DFT results

crystal; space group; method; remark; energy of mixing ΔE_mix (reference states: AuHg3O2 and AuHg3S2, both in space group Pmma) [meV atom⁻¹]
AuHg3SO; Pmm2; LDA; doubtful: it includes the strain energy of another functional's geometry; 16.51